Computed values

InGa3N3Sb in No. 6 was studied in PBEsol (remark: without LO-TO splitting), where its highest phonon wavenumber at q = 0 (without LO–TO splitting) equals 682 cm⁻¹.